{"formula": "BTe₃O₃F₁₅", "sg": "P6₃/m", "case": "-1.5% biaxial strain in the (0001) plane", "xc": "GW (G0W0 from r²SCAN)", "calculated electronic band gap [eV]": 9.1}